Computed values

When tetragonal ScPd6Zn (space group #123) is calculated with r²SCAN, the reflectance at 450 nm is 59 %, the reflectance at 550 nm is 57 %, the reflectance at 633 nm is 52 % and the reflectance at 650 nm is 51 %.
When Mg3Ni2Al (space group Fd-3m) is calculated with r²SCAN, the reflectance at 450 nm is 58 %, the reflectance at 550 nm is 70 %, the reflectance at 633 nm is 67 % and the reflectance at 650 nm is 67 %.
When hexagonal Sn (space group #191) is calculated with r²SCAN, the reflectance at 450 nm is 88 %, the reflectance at 550 nm is 87 %, the reflectance at 633 nm is 81 % and the reflectance at 650 nm is 79 %.
We ran r²SCAN on tetragonal La3Sn4Bi (space group #140) and found that its reflectance at 450 nm is 53 %, its reflectance at 550 nm is 53 %, its reflectance at 633 nm is 52 % and its reflectance at 650 nm is 52 %.
We ran r2SCAN+rVV10 on trigonal Rb3Ag2SnCl9 (space group #164) and found that its reflectance at 450 nm is 12 %, its reflectance at 550 nm is 13 %, its reflectance at 633 nm is 10 % and its reflectance at 650 nm is 10 %.
We ran r²SCAN on tetragonal ordered Hf1.5Zr0.5Cu (space group #99) and found that its reflectance at 450 nm is 57 %, its reflectance at 550 nm is 52 %, its reflectance at 633 nm is 53 % and its reflectance at 650 nm is 54 %.
We ran r²SCAN on Ti3Rh2Pt2 (space group C2/m) and found that its reflectance at 450 nm is 56 %, its reflectance at 550 nm is 55 %, its reflectance at 633 nm is 54 % and its reflectance at 650 nm is 54 %.
When YCo2Al (space group Pmma) is calculated with r²SCAN, the reflectance at 450 nm is 56 %, the reflectance at 550 nm is 52 %, the reflectance at 633 nm is 56 % and the reflectance at 650 nm is 56 %.